DFT results

Crystal, Space group, Functional, Calculated bandgap [eV]
Na10Ba2O7, P-3m1, HSE06 hybrid DFT, 3.5